Task: estimate the HSE06 on r2SCAN geometries result for an In atom (neighbours O at 2.05, 2.06, 2.10, 2.21 and 2.22 Å; nearest metal Ga at 3.30 Å; 6.01 Å from the defect) at an O vacancy holding one H (charge 0; as H on metal; the missing O was bonded to 2 In and 1 Ga; nearest metals In at 2.0 Å, In at 2.1 Å, Ga at 2.2 Å, Ga at 3.4 Å and In at 3.5 Å) in a-InGaZnO$_{4}$ cooled at a rate of 270 × 10¹² K/s (remark: not checked against measurements; a learned potential made the glass; the structure isn't a minimum in HSE06; this method's Ga and In couplings were 30 to 70% too small in two measured radicals; the isotropic part lacks core polarization; this form is never the stable one in HSE06).
Answer: isotropic ¹¹⁵In hyperfine coupling 21.6 MHz, principal ¹¹⁵In hyperfine value (smallest in size) 18.6 MHz, principal ¹¹⁵In hyperfine value (middle in size) 19.3 MHz and principal ¹¹⁵In hyperfine value (largest in size) 27.0 MHz

Q: What does LAK on r2SCAN geometries give for an In atom (neighbours O at 2.03, 2.13, 2.14, 2.17 and 2.23 Å; nearest metal Ga at 3.10 Å; 4.31 Å from the defect) at an O vacancy with one H 3.2 Å away (charge 0; as H on metal; the missing O was bonded to 2 Ga and 1 Zn; the metals nearest to the vacant site are Ga at 1.8 Å, In at 1.9 Å, Zn at 1.9 Å, Ga at 3.2 Å and Ga at 3.3 Å) in In-Ga-Zn oxide (amorphous, 2:1:1 metal atomic ratio) (remark: not checked against measurements; a learned potential made the glass; the isotropic part lacks core polarization; this form is never the stable one in HSE06)?
A: The isotropic ¹¹⁵In hyperfine coupling is 54.8 MHz, the principal ¹¹⁵In hyperfine value (smallest in size) is 53.3 MHz, the principal ¹¹⁵In hyperfine value (middle in size) is 53.6 MHz and the principal ¹¹⁵In hyperfine value (largest in size) is 57.6 MHz.

Task: estimate the DFT-r2SCAN result for an In atom (neighbours O at 2.03, 2.08, 2.08 and 2.08 Å; nearest metal Zn at 3.02 Å; 2.51 Å from the defect) at an O vacancy with one H 4.0 Å away (charge 0; as H on metal; the missing O was bonded to 3 In and 1 Ga; the metals nearest to the vacant site are In at 1.8 Å, In at 1.9 Å, In at 2.5 Å, In at 3.3 Å and In at 3.4 Å) in In-Ga-Zn oxide (amorphous, 4:1:1 metal atomic ratio) (remark: not checked against measurements; a learned potential made the glass; it may ionize in a larger cell; this method's Ga and In couplings were 30 to 70% too small in two measured radicals; the isotropic part lacks core polarization; this form is never the stable one in HSE06).
Answer: isotropic ¹¹⁵In hyperfine coupling 55.4 MHz, principal ¹¹⁵In hyperfine value (smallest in size) 53.7 MHz, principal ¹¹⁵In hyperfine value (middle in size) 54.9 MHz and principal ¹¹⁵In hyperfine value (largest in size) 57.6 MHz

Task: estimate the DFT-r2SCAN result for an In atom (neighbours O at 1.99, 2.20, 2.21 and 2.59 Å; H at 2.07 Å; nearest metal Ga at 3.02 Å; 1.75 Å from the defect) with the most spin in its sphere at an O vacancy holding one H (charge 0; as H on metal; the missing O was bonded to 2 In and 2 Ga; nearest metals In at 1.8 Å, Ga at 2.1 Å, In at 2.5 Å, Ga at 2.9 Å and In at 3.0 Å) in amorphous In-Ga-O with In:Ga = 2:1 (remark: not checked against measurements; a learned potential made the glass; it may ionize in a larger cell; this method's Ga and In couplings were 30 to 70% too small in two measured radicals; the isotropic part lacks core polarization; this form is never the stable one in HSE06).
Answer: isotropic ¹¹⁵In hyperfine coupling 3169 MHz, principal ¹¹⁵In hyperfine value (smallest in size) 3092 MHz, principal ¹¹⁵In hyperfine value (middle in size) 3096 MHz and principal ¹¹⁵In hyperfine value (largest in size) 3319 MHz

Task: estimate the HSE06 on r2SCAN geometries result for an In atom (neighbours O at 2.06, 2.14, 2.18 and 2.24 Å; nearest metal In at 3.29 Å; 1.95 Å from the defect) with the most spin in its sphere at an O vacancy with one H 2.5 Å away (charge 0; as H on metal; the missing O was bonded to 3 In and 1 Zn; the metals nearest to the vacant site are In at 2.0 Å, In at 2.4 Å, In at 2.5 Å, In at 2.5 Å and Zn at 3.7 Å) in amorphous In-Zn-O with In:Zn = 5:1 (remark: not checked against measurements; a learned potential made the glass; it may ionize in a larger cell; this method's Ga and In couplings were 30 to 70% too small in two measured radicals; the isotropic part lacks core polarization; this form is never the stable one in HSE06).
Answer: isotropic ¹¹⁵In hyperfine coupling 3600 MHz, principal ¹¹⁵In hyperfine value (smallest in size) 3509 MHz, principal ¹¹⁵In hyperfine value (middle in size) 3513 MHz and principal ¹¹⁵In hyperfine value (largest in size) 3779 MHz

Task: estimate the DFT-r2SCAN result for an In atom (neighbours O at 2.06, 2.14, 2.16, 2.18, 2.29 and 2.42 Å; nearest metal Ga at 3.08 Å; 3.84 Å from the defect) at an O vacancy holding one H (charge 0; as H on metal; the missing O was bonded to 2 In, 1 Ga and 1 Zn; nearest metals In at 2.0 Å, Zn at 2.2 Å, Ga at 2.4 Å, In at 2.9 Å and Ga at 3.5 Å) in In-Ga-Zn oxide (amorphous, 2:3:1 metal atomic ratio) (remark: not checked against measurements; a learned potential made the glass; it may ionize in a larger cell; this method's Ga and In couplings were 30 to 70% too small in two measured radicals; the isotropic part lacks core polarization; this form is never the stable one in HSE06).
Answer: isotropic ¹¹⁵In hyperfine coupling 54.1 MHz, principal ¹¹⁵In hyperfine value (smallest in size) 50.3 MHz, principal ¹¹⁵In hyperfine value (middle in size) 50.8 MHz and principal ¹¹⁵In hyperfine value (largest in size) 61.0 MHz

Q: What does LAK on r2SCAN geometries give for an In atom (neighbours O at 2.03, 2.15, 2.19 and 2.26 Å; H at 1.78 Å; nearest metal Zn at 3.00 Å; 1.78 Å from the defect) at an O vacancy with one H 2.5 Å away (charge 0; as H on metal; the missing O was bonded to 1 In, 1 Ga and 2 Zn; the metals nearest to the vacant site are Ga at 1.8 Å, Zn at 2.1 Å, In at 2.4 Å, Zn at 2.5 Å and Ga at 3.3 Å) in In-Ga-Zn oxide (amorphous, 1:1:4 metal atomic ratio) (remark: not checked against measurements; a learned potential made the glass; the isotropic part lacks core polarization; this form is never the stable one in HSE06)?
A: The isotropic ¹¹⁵In hyperfine coupling is -68.3 MHz, the principal ¹¹⁵In hyperfine value (smallest in size) is -61.4 MHz, the principal ¹¹⁵In hyperfine value (middle in size) is -71.1 MHz and the principal ¹¹⁵In hyperfine value (largest in size) is -72.4 MHz.